DFT results

Q: What does r²SCAN+rVV10 give for t-phase ZrO₂ (space group P42/nmc) with 3.12 cation% Gd and 3.12 cation% Nb (stress-free, one quasi-random Zr30GdNbO64 cell) (remark: this method missed its lab check)?
A: The energy relative to the polar o-phase (Pca2_1) is 19.5 meV per formula unit.

Task: estimate the r²SCAN+rVV10 result for antipolar orthorhombic Pbca ZrO₂ with an antimony cation fraction of 18.8% and a compensating oxygen-vacancy concentration of 4.69% of O sites (stress-free, one quasi-random Zr26Sb6O61 cell) (remark: not checked against measurements; a more distorted form of the stress-free antipolar phase is lower).
Answer: energy relative to the polar o-phase (Pca2_1) 23.5 meV per formula unit

Q: What does LDA give for monoclinic P21/c HfO₂ with 6.25% Sn substitution on the cation sublattice and 1.56% uncompensated vacancies on the O sublattice (stress-free, one quasi-random Hf30Sn2O63 cell) (remark: not checked against measurements)?
A: The energy relative to the polar o-phase (Pca2_1) is -36.8 meV per formula unit.

Task: estimate the r²SCAN+rVV10 result for antipolar orthorhombic Pbca Hf₀.₅Zr₀.₅O₂ with a manganese cation fraction of 3.12% and a compensating oxygen-vacancy concentration of 1.56% of O sites (stress-free, one quasi-random Zr16Hf15MnO63 cell) (remark: not checked against measurements).
Answer: energy relative to the polar o-phase (Pca2_1) -13.6 meV per formula unit

Q: What does r²SCAN+rVV10 give for tetragonal (P42/nmc) HfO2 with Co on 6.25% of the cation sites and compensating vacancies on 3.12% of the O sites (stress-free, one quasi-random Hf30Co2O62 cell) (remark: this method missed its lab check; the tetragonal cell is distorted, and is tetragonal only on average)?
A: The energy relative to the polar o-phase (Pca2_1) is 16.1 meV per formula unit.

Task: estimate the PBEsol result for Hf₀.₅Zr₀.₅O₂ with the monoclinic P21/c structure, Mn acceptors on 6.25% of the cation sublattice, O-site vacancies (3.12%) providing charge compensation (stress-free, one quasi-random Hf15Zr15Mn2O62 cell) (remark: not checked against measurements).
Answer: energy relative to the polar o-phase (Pca2_1) -52.6 meV per formula unit

Task: estimate the r2SCAN result for antipolar orthorhombic Pbca ZrO₂ with a scandium cation fraction of 18.8% and a compensating oxygen-vacancy concentration of 4.69% of O sites (stress-free, one quasi-random Zr26Sc6O61 cell) (remark: not checked against measurements; a more distorted form of the stress-free polar phase is lower).
Answer: energy relative to the polar o-phase (Pca2_1) -24.7 meV per formula unit

Q: What does LDA give for ZrO₂ + 6.25 at.% Te (cation basis), orthorhombic Pbca, antipolar (stress-free, one quasi-random Zr30Te2O64 cell) (remark: not checked against measurements)?
A: The energy relative to the polar o-phase (Pca2_1) is -5.3 meV per formula unit.